r2SCAN gives Hg₆ZnCd₅Se₄Te₈ [Fmm2] (sheared by +1.2% between the [100] and [010] axes) an energy relative to the unstrained structure of 0.137 meV/atom and a τ of 0.110 GPa.
rVV10 gives C₃F₆ [P1̄] (at 2 gigapascals) a calculated band gap of 4.70 eV.
r2SCAN gives Ca₂RuCuO₆ [R3] (keeping the Ca₂RuAgO₆ lattice) (remark: doubtful) a largest single-site spin moment (m_max) of 1.359 μB.
PBEsol+SOC predicts that VNiSi [P-62m] (remark: not the ground state; doubtful: it includes the strain energy of another functional's geometry) has an E − E(Pnma) of 49.56 meV/atom.
MACE-MPA-0 (machine-learned potential) gives double perovskite Ba₂CdWO₆ a cell volume per atom of 15.4 Å³/atom.
optB88-vdW predicts that In₃B₅N₅P₃ [P3m1] has a density of states within about 0.4 eV of the Fermi energy of 0.318 states/eV per atom.
MACE-MPA-0 (machine-learned potential) gives YHfPt₆ [P4/mmm] (remark: without LO-TO splitting) an ω_max(Γ) of 191 cm⁻¹.
PBEsol gives MgYCu₂ [Fm3̄m] a calculated band gap of 0.00 eV.
PBEsol gives Al6N5P [R3] a S-wave velocity of the polycrystalline material of 5.480 km s⁻¹ and an elastic Debye temperature θD of 797.6 K.
r2SCAN predicts that Y₂Fe₃CoGe₄ [C222] has a density of states within about 0.2 eV of the Fermi energy of 0.677 states/eV per atom, a spin polarization near EF of -34.92 % and a largest single-site spin moment (m_max) of 2.363 μB.
r2SCAN+D3(BJ) gives HfTi₂S₄Se₂ [P3̄m1] a density ρ of 4.902 g/cm3, an average nearest-neighbor distance ⟨dNN⟩ of 2.485 Å, a length of lattice vector a of 3.529 Å, a unit-cell parameter c of 17.60 Å and an average Ti-site bond length (6 nearest neighbors) of 2.495 Å.
LDA predicts that FeSn2C6P6 [P-31m] has a cell volume per atom of 19.6 Å³/atom.